First-principles data

1. amorphous In-Ga-Zn oxide (In:Ga:Zn = 1:3:6), Zn atom (neighbours O at 1.91, 1.96 and 2.01 Å; H at 1.71 Å; nearest metal Zn at 2.89 Å; 1.71 Å from the defect) at interstitial H (charge -1; as H on metal; nearest metals Zn at 1.7 Å, In at 1.8 Å, In at 2.7 Å, Zn at 3.3 Å and In at 3.4 Å): r²SCAN (remark: not checked against measurements; a learned potential made the glass; usually not the lowest form at this charge; without the cell's charged background, about 0.2 eV higher per unit of positive charge; with the core hole its sign may differ) initial-state Zn 1s binding-energy shift (relative to its element's mean in the defect-free film) 0.23 eV, initial-state Zn 1s binding-energy shift (relative to the same atom without the defect) 0.00 eV
2. amorphous InGaZnO4, Zn atom (bonded to 5 O; 3.19 Å from the defect) at an O vacancy holding one H (charge -1; as H on metal; the missing O was bonded to 2 Ga and 1 Zn; nearest metals Ga at 1.9 Å, Zn at 2.5 Å, Ga at 2.9 Å, Ga at 3.1 Å and In at 3.6 Å): r²SCAN (remark: not checked against measurements; a learned potential made the glass; metals trap two of the electrons, and in HSE06 such forms are almost never as stable as charge +1; includes a lasting rearrangement of the glass; without the cell's charged background, about 0.2 eV higher per unit of positive charge; with the core hole its sign may differ) initial-state Zn 1s binding-energy shift (relative to its element's mean in the defect-free film) -0.19 eV, initial-state Zn 1s binding-energy shift (relative to the same atom without the defect) 0.16 eV
3. amorphous phase of In-Ga-Zn-O with 1:1:4 cation stoichiometry, Zn atom (bonded to 4 O; 2.27 Å from the defect) at an O vacancy holding two H (charge +2; as one H on metal and a hydroxyl; the missing O was bonded to 1 Ga and 2 Zn; nearest metals Ga at 1.8 Å, Zn at 1.9 Å, Zn at 2.9 Å, Ga at 3.3 Å and Zn at 3.4 Å): r²SCAN (remark: not checked against measurements; a learned potential made the glass; without the cell's charged background, about 0.2 eV higher per unit of positive charge; with the core hole its sign may differ) initial-state Zn 1s binding-energy shift (relative to its element's mean in the defect-free film) 0.37 eV, initial-state Zn 1s binding-energy shift (relative to the same atom without the defect) 0.65 eV
4. amorphous phase of In-Ga-Zn-O with 2:3:1 cation stoichiometry, Zn atom (with a share of the trapped electrons; neighbours O at 2.01, 2.03 and 2.05 Å; nearest metal In at 2.70 Å; 3.5 Å from the defect) at interstitial H (charge -1; as a hydroxyl; nearest metals Ga at 2.3 Å, Ga at 2.4 Å, Ga at 2.5 Å, In at 2.5 Å and In at 2.8 Å): r²SCAN (remark: not checked against measurements; a learned potential made the glass; it may ionize in a larger cell; metals trap two of the electrons, and in HSE06 such forms are almost never as stable as charge +1; without the cell's charged background, about 0.2 eV higher per unit of positive charge; with the core hole its sign may differ) initial-state Zn 1s binding-energy shift (relative to its element's mean in the defect-free film) 0.33 eV, initial-state Zn 1s binding-energy shift (relative to the same atom without the defect) 0.49 eV
5. amorphous phase of In-Ga-Zn-O with 3:1:2 cation stoichiometry, Zn atom (bonded to 5 O; 2.27 Å from the defect) at interstitial H (charge -1; as a hydroxyl; nearest metals Zn at 2.3 Å, In at 2.4 Å, In at 2.7 Å, In at 2.8 Å and In at 3.0 Å): r²SCAN (remark: not checked against measurements; a learned potential made the glass; metals trap two of the electrons, and in HSE06 such forms are almost never as stable as charge +1; includes a lasting rearrangement of the glass; without the cell's charged background, about 0.2 eV higher per unit of positive charge; with the core hole its sign may differ) initial-state Zn 1s binding-energy shift (relative to its element's mean in the defect-free film) -0.10 eV, initial-state Zn 1s binding-energy shift (relative to the same atom without the defect) 0.34 eV
6. amorphous phase of In-Ga-Zn-O with 5:1:6 cation stoichiometry, Zn atom (bonded to 4 O; 3.77 Å from the defect) at an O vacancy holding one H (charge -1; as H on metal; the missing O was bonded to 1 In, 1 Ga and 1 Zn; nearest metals Ga at 1.6 Å, In at 2.2 Å, Zn at 2.9 Å, In at 3.3 Å and In at 3.5 Å): r²SCAN (remark: not checked against measurements; a learned potential made the glass; it may ionize in a larger cell; metals trap two of the electrons, and in HSE06 such forms are almost never as stable as charge +1; without the cell's charged background, about 0.2 eV higher per unit of positive charge; with the core hole its sign may differ) initial-state Zn 1s binding-energy shift (relative to its element's mean in the defect-free film) -0.25 eV, initial-state Zn 1s binding-energy shift (relative to the same atom without the defect) 0.06 eV
7. amorphous Ga-Zn-O with Ga:Zn = 1:5, Zn atom (bonded to 4 O; 3.66 Å from the defect) at an O vacancy (charge 0; the missing O was bonded to 1 Ga and 3 Zn; nearest metals Zn at 1.3 Å, Zn at 1.6 Å, Zn at 1.8 Å, Ga at 2.3 Å and Zn at 3.3 Å): r²SCAN (remark: not checked against measurements; a learned potential made the glass; with the core hole its sign may differ) initial-state Zn 1s binding-energy shift (relative to its element's mean in the defect-free film) 0.75 eV, initial-state Zn 1s binding-energy shift (relative to the same atom without the defect) -0.05 eV
8. amorphous In-Zn-O with In:Zn = 1:1, Zn atom (neighbours O at 1.90, 1.95 and 2.00 Å; H at 1.69 Å; nearest metal In at 3.06 Å; 1.69 Å from the defect) at interstitial H (charge -1; as H on metal; nearest metals Zn at 1.7 Å, In at 1.8 Å, Zn at 2.5 Å, In at 2.8 Å and Zn at 3.3 Å): r²SCAN (remark: not checked against measurements; a learned potential made the glass; usually not the lowest form at this charge; without the cell's charged background, about 0.2 eV higher per unit of positive charge; with the core hole its sign may differ) initial-state Zn 1s binding-energy shift (relative to its element's mean in the defect-free film) 0.21 eV, initial-state Zn 1s binding-energy shift (relative to the same atom without the defect) 0.13 eV